Calculated properties

According to r2SCAN meta-GGA, cubic ZnTe in F-43m (stretched along [110], otherwise unconstrained) has an ε_trans (⊥ load, ⊥ [001]) at ε_axial = +1% of 0.0 %, an ε_trans (⊥ load, ⊥ [001]) at ε_axial = +2.5% of 0.0 %, an ε_trans (⊥ load, ⊥ [001]) at ε_axial = +5% of 0.0 %, an ε_trans (⊥ load, ⊥ [001]) at ε_axial = +7.5% of 0.1 %, an ε_trans (⊥ load, ⊥ [001]) at ε_axial = +10% of 0.1 % and an ε_trans (⊥ load, ⊥ [001]) at ε_axial = +12.5% of 0.3 %. According to r2SCAN meta-GGA, hexagonal Zr in P6_3/mmc (stretched along [2-1-10], otherwise unconstrained) has a lateral strain ε_lat parallel to [0001] at 6.2% axial extension of -2.2 % and a lateral strain ε_lat parallel to [0001] at 7.5% axial extension of -2.9 %. At the r2SCAN meta-GGA level, cubic PtAl2 in Fm-3m (cubic fluorite, constant equitriaxial tension of 2 GPa plus stretching along [111], other σ components relaxed, Δσ and Δε taken from the equitriaxial state) (remark: past the first instability in r2SCAN) shows an ε_trans (⊥ load, ⊥ [1-10]) at ε_axial = +17.5% of -5.8 %, an ε_trans (⊥ load, ⊥ [1-10]) at ε_axial = +20% of -6.5 %, an ε_trans (⊥ load, ⊥ [1-10]) at ε_axial = +22.5% of -7.2 %, an ε_trans (⊥ load, ⊥ [1-10]) at ε_axial = +25% of -7.6 %, an ε_trans (⊥ load, ⊥ [1-10]) at ε_axial = +27.5% of -8.0 % and an ε_trans (⊥ load, ⊥ [1-10]) at ε_axial = +30% of -8.2 %. According to r2SCAN meta-GGA, hexagonal WC in P-6m2 (WC-type, [0001] tension under a constant hydrostatic pressure of 4 GPa, other stress components relaxed, stress and strain relative to the hydrostatic state) (remark: past the first instability in r2SCAN) has an ε_trans (⊥ load, ⊥ [2-1-10]) at ε_axial = +15% of -2.2 %, an ε_trans (⊥ load, ⊥ [2-1-10]) at ε_axial = +17.5% of -2.5 %, an ε_trans (⊥ load, ⊥ [2-1-10]) at ε_axial = +20% of -2.8 %, an ε_trans (⊥ load, ⊥ [2-1-10]) at ε_axial = +22.5% of -3.2 %, an ε_trans (⊥ load, ⊥ [2-1-10]) at ε_axial = +25% of -3.7 % and an ε_trans (⊥ load, ⊥ [2-1-10]) at ε_axial = +27.5% of -4.1 %.